Calculated properties

At the transition-state theory on optB88-vdW//r2SCAN+rVV10 (no better than guessing on published processes) level, the initial uptake of tetrakis(dimethylamido)hafnium after the inhibitor butyl(dimethylamino)dimethylsilane (100 Pa; a full layer wherever it stays) on clean W(110) vs. a-Si3N4 bearing 4.3 NH2/nm² and 4.3 NH/nm² (precursor partial pressure 10 Pa) (remark: r2SCAN+rVV10 missed its lab check on sticking probabilities; first steps on ideal surfaces, not a film's selectivity; one patch of a glass that a learned potential made; the slab has a lower form; this approach missed its lab check on selectivity; uptake on W(110) may be too high) shows a log10 of the relative uptake rate on W(110) versus Si3N4 at 150 °C of -14.2, a log10 of the relative uptake rate on W(110) versus Si3N4 at 250 °C of -11.9 and a log10 of the relative uptake rate on W(110) versus Si3N4 at 350 °C of -10.0.